Computed values

Formula  Case  Method  Remark  Result
gas-phase reaction AlH2Cl → AlH + HCl  -  transition-state theory on PBE0-D3(BJ)  not checked against measurements  log10 of the high-pressure rate constant in s⁻¹ (200 °C) -17.4; log10 of the high-pressure rate constant in s⁻¹ (300 °C) -11.9; log10 of the high-pressure rate constant in s⁻¹ (400 °C) -8.0
sapphire (aluminum oxide)  (Cl(O)–Va(O)) defect complex, charge +1, atom: Cl with 4 Al at 2.15 to 2.29 Å and 9 O at 2.64 to 2.78 Å, part of the defect  PBEsol ΔSCF on r²SCAN geometries  such values missed their lab check, which had only other elements  core-level Cl 2p binding-energy shift (relative to Cl on O's site at charge +1) -0.23 eV
substrate-free ZrO₂ film 8 cation layers thick, cut parallel to the (011) plane of the monoclinic P21/c crystal  pristine surfaces, ε_biaxial = +1.5%  r²SCAN+rVV10  not checked against measurements  surface energy (mean of both faces, relative to the equally strained crystal) 1.74 J/m2; energy relative to the bulk monoclinic (P21/c) phase without strain 544.9 meV per cation; energy of the equally strained crystal that it was cut from relative to the bulk monoclinic (P21/c) phase without strain 13.8 meV per cation; magnitude of the difference between its faces' vacuum levels 0.00 eV
H interstitial in amorphous In-Ga-Zn-O (In:Ga:Zn = 4:1:1)  model 1 (174 atoms/cell)  HSE06 + transition-state theory with r²SCAN prefactors  a learned potential made the glass; the activation energy is too high, to judge by measurements  log10 of the defect's diffusivity in cm²/s (charge +1, at 100 °C) -22.1; log10 of the defect's diffusivity in cm²/s (charge +1, at 200 °C) -17.7; log10 of the defect's diffusivity in cm²/s (charge +1, at 300 °C) -14.8; log10 of the defect's diffusivity in cm²/s (charge +1, at 400 °C) -12.8
Zr–O bond cleavage in Zr(OH)₂F-OZr(OH)₃ (a cluster model of ZrO₂) by HF in aqueous solution  microsolvated by 3 extra waters, 1 mol/L etchant, metal binds the entering ligand first  r²SCAN-D4/SMD//B3LYP-D4  this method missed its lab check; the change with temperature is unreliable; another path, with a much lower barrier, may be taken instead; the metal has fewer neighbors than in many solids, so may react far more easily than its film; the metal may hold too few waters; ωB97M-V's barriers on metals are below measured ones; forms with a further bridge, which can be much lower, were left out  log10 of the Eyring rate per bond in s⁻¹ (80 °C, 1 mol/L of etchant) 8.1
Ni(CH₃N(CH₂)CH₂CH₂N(CH₃)CH₃)* → Ni* + CH₃N(CH₂)CH₂CH₂N(CH₃)CH₃* over the Al/Ni-terminated NiAl (110) surface  -  harmonic transition-state theory on optB88-vdW//rev-vdW-DF2  the same calculation in rev-vdW-DF2 missed its lab check on barriers; the saddle has no imaginary mode on a rigid slab; DFT didn't follow the whole path  log10 of the forward rate constant in s⁻¹ (200 °C) 3.5; log10 of the forward rate constant in s⁻¹ (300 °C) 5.1; log10 of the forward rate constant in s⁻¹ (400 °C) 6.2; log10 of the backward rate constant in s⁻¹ (300 °C, per site at unit coverages) 10.2
hydrogen interstitial (H_i) in low-density amorphous InGaZnO₄, density 4.75 g/cc  simulation cell of 168 atoms, sample ID 2, Fermi level at the conduction band bottom, energies vs. ½H₂  HISS  a learned potential made the glass; not checked against measurements  formation energy at the most stable site (charge +1) -0.70 eV; formation energy at the most stable site (charge -1, counting only the hydride at -1) 0.03 eV
wurtzite aluminum nitride  point defect Nᵢ, lowest-energy configuration for each charge state  DD-r²SCAN  not checked against measurements  lowest principal value of the elastic dipole (positive if it expands the crystal) (charge -1, Fermi level at the valence band top) 5.6 eV; middle principal value of the elastic dipole (positive if it expands the crystal) (charge -1, Fermi level at the valence band top) 13.2 eV; highest principal value of the elastic dipole (positive if it expands the crystal) (charge -1, Fermi level at the valence band top) 24.3 eV
4H-silicon carbide  point defect Naᵢ, 4H host, defect charge +1  r²SCAN  -  on-site force constant of Na (softest direction) 16.7 eV/Å²; on-site force constant of Na (intermediate direction) 24.2 eV/Å²; on-site force constant of Na (stiffest direction) 24.2 eV/Å²
gas-phase dissociation Zr(NMe2)2(OH)2⁻ → Zr(NMe2)(OH)2⁻ + NMe2  -  ωB97M-V//ωB97X-D3(BJ)  not checked against measurements; the ion is at best metastable  dissociation energy at 0 K 3.00 eV
amorphous Si₃N₄ film surface with NH₂ and NH site densities of 4.3 and 4.3 nm⁻², respectively  reaction N-H* + SnCl4 → N-SnCl3* + HCl, 1.16 nm² periodic slab model  optB88-vdW//r²SCAN+rVV10  r2SCAN+rVV10 missed its lab check on barriers; its edge-sharing tetrahedra may be unusually reactive; one patch of a glass that a learned potential made; the saddle may be that of another motion; the slab has a lower form  activation barrier (from the adsorbed state) 0.76 eV; transition-state energy (relative to the separated reactants) -0.82 eV; largest barrier from a minimum on the path itself 0.90 eV
formation of the loosely bound complex HfF₃(OH₂)⁻ and a free F atom by DEA to HfF₄(OH₂) in the gas phase  -  PBE0-D3(BJ)//ωB97X-D3(BJ)  not checked against measurements  thermochemical threshold energy at 0 K 6.00 eV
gas-phase reaction HfFCl3 → HfFCl2 + Cl  -  a collision-limit estimate on ωB97M-V//PBE0-D3(BJ)  not checked against measurements  log10 of an upper bound on the high-pressure rate constant in s⁻¹ (200 °C) -38.7; log10 of an upper bound on the high-pressure rate constant in s⁻¹ (300 °C) -29.0; log10 of an upper bound on the high-pressure rate constant in s⁻¹ (400 °C) -22.1
gas-phase dissociative electron attachment e⁻ + SnF4(NMe3) → SnF4⁻ + NMe3  -  B2GP-PLYP-D3(BJ)//ωB97X-D3(BJ)  not checked against measurements  thermochemical threshold energy at 0 K -0.92 eV
gas-phase dissociative electron attachment e⁻ + FeCpH(CO)2 → FeCp(CO)2⁻ + H  -  ωB97M-V//ωB97X-D3(BJ)  not checked against measurements; the double hybrid and the other functionals disagree  thermochemical threshold energy at 0 K 1.58 eV
the gas-phase ion-pair formation e⁻ + SiH3(dmae) → SiH3⁻ + dmae⁺ (rearranged) + e⁻  dmae: 2-dimethylaminoethoxo  PBE0-D3(BJ)//ωB97X-D3(BJ)  not checked against measurements  thermochemical threshold energy at 0 K 8.12 eV